{"compound": "monoclinic BiSbSeTe2", "space_group": "No. 6", "system": "isolated sheet, 1-layer slab", "method": "PBE+D3(BJ)", "E_f [eV/atom]": -0.14}
{"compound": "tetragonal PbSn4Se5(100)", "space_group": "No. 139", "system": "t_film = 8.5 Å", "method": "PET-OMat-S (machine-learned potential)", "specific surface energy [J/m2]": 0.18}
{"compound": "cubic Fe(110)", "space_group": "No. 225", "system": "t_film = 9.6 Å", "method": "WC", "remark": "doubtful: it includes the strain energy of another functional's geometry", "specific surface energy [J/m2]": 3.61, "experimental value": "Fe (δ, Im-3m): mean surface energy 2.22 J/m² (high temperature, printed temperature unit doubtful)"}
{"compound": "monoclinic ordered Hf0.6Zr0.4N", "space_group": "No. 12", "system": "neutral nitrogen vacancy (V_{N}) (next to 3 Hf and 3 Zr), 30-atom cell, μi = μi(pure element)", "method": "PBE", "E_form [eV]": 3.23}
{"compound": "Sn3SiGe2N8", "space_group": "Pm", "method": "PBEsol", "ρ_calc [g/cm^3]": 5.489, "mean nearest-neighbour distance [Å]": 1.866, "a-axis lattice constant [Å]": 8.235, "b-axis lattice constant [Å]": 3.209, "c [Å]": 8.305, "interaxial angle β in the conventional cell [degrees]": 117.8}
{"compound": "In3GaTe2Se2", "space_group": "C2", "method": "AM05", "volume [Å³ per atom]": 29.0}
{"compound": "rhombohedral ScAl2GaO6", "space_group": "No. 146", "method": "HSEsol", "calculated maximum gap around the Fermi energy [eV]": 6.273, "calculated occupied-unoccupied gap [eV]": 6.273}
{"compound": "NbC", "system": "(110) slab, thickness t ≈ 13 Å", "method": "PBEsol", "calculated bandgap energy [eV]": 0.00}